First-principles data

ordered Mg₀.₅Cd₀.₅SnP₂ [I-4, tetragonal]; r2SCAN meta-GGA; bulk modulus 64 GPa